Simulation summary

Task: estimate the GGA-PBEsol result for the neutral point defect V_Mo (site 2 of 2) in MoN in No. 194 (32-atom simulation cell, Mo-rich chemical potentials).
Answer: ΔE_f 0.4 eV

Task: estimate the r²SCAN result for the neutral point defect V_Zr in MgZrInC in No. 187 (pure-element reservoirs, 32-atom supercell).
Answer: ΔE_f 5.7 eV

Q: What does GGA-PBEsol give for the neutral point defect V_W in ordered W0.5Mo0.5O3 in No. 103 (pure-element reservoirs, 32-atom supercell)?
A: The ΔE_f is 18.7 eV.

Q: What does LDA give for the neutral point defect V_O (6-fold site) in KNbO3 in No. 6 (pure-element reservoirs, 30-atom supercell) (remark: doubtful: it includes the strain energy of another functional's geometry)?
A: The ΔE_f is 4.9 eV.

Q: What does GGA-PBE give for the neutral point defect Sn_Ge in Sn2CGe in No. 115 (pure-element reservoirs, 32-atom supercell)?
A: The ΔE_f is 0.7 eV.

Task: estimate the LDA result for a neutral Rb vacancy in CsRbPdCl6 in F-43m (36-atom cell, from the pure elements) (remark: doubtful: it includes the strain energy of another functional's geometry).
Answer: ΔE_f 6.2 eV

Task: estimate the GGA-PBE result for the neutral point defect V_C in Nb4BCP2 in No. 164 (pure-element reservoirs, 32-atom supercell) (remark: doubtful: it includes the strain energy of another functional's geometry).
Answer: ΔE_f 1.8 eV

Task: estimate the GGA-PBEsol result for the neutral point defect V_Ta in TaNiSi in No. 216 (pure-element reservoirs, 24-atom supercell).
Answer: ΔE_f -0.5 eV

Task: estimate the LDA result for the neutral point defect V_N (site 5 of 8) in ordered Si0.5Ge2.5N4 in No. 9 (pure-element reservoirs, 28-atom supercell) (remark: doubtful: it includes the strain energy of another functional's geometry).
Answer: ΔE_f 4.2 eV

Q: What does PET-OMat-S+D3(BJ) (machine-learned potential) give for the neutral point defect Ga_Sb (site 6 of 6) in ordered Ga0.5Al0.5Sb in No. 156 (pure-element reservoirs, 36-atom supercell)?
A: The ΔE_f is 1.1 eV.

Q: What does PET-MAD-S 1.6 (machine-learned potential) give for the neutral point defect V_Ga (site 2 of 2) in Ga2AlBSb4 in No. 160 (pure-element reservoirs, 32-atom supercell)?
A: The ΔE_f is 2.0 eV.

Q: What does MACE-MPA-0 (machine-learned potential) give for the neutral point defect V_Sc in ThSc3As4 in No. 221 (pure-element reservoirs, 32-atom supercell)?
A: The ΔE_f is 3.5 eV.